DFT results

- Mg2Pt5B (I4mm): r²SCAN colour CIELAB (L*) 81, colour CIELAB (a*) -2, colour CIELAB (b*) 6, colour CIELAB (C*) 6